First-principles data

r²SCAN+rVV10 gives a lone Os ad-atom on Mo(110) a nearest-neighbour distance to Mo at the preferred adsorption site of 2.37 Å, a height h at the preferred adsorption site, above the top atom of the clean surface of 1.77 Å, a QTAIM (Bader) charge at the minimum-energy site of -0.78 e and an absolute Hirshfeld spin moment of the adatom at its most stable site of 0.00 μ_B.